Calculated properties

With r²SCAN+U, we obtain for BaTm2CoO5 (Pnma) a formation energy of -3.23 eV/atom.
With HSE06, we obtain for C5H6BrClN4 (C2/c) a calculated least direct gap of 4.32 eV and a calculated band gap with spin-orbit coupling of 4.32 eV.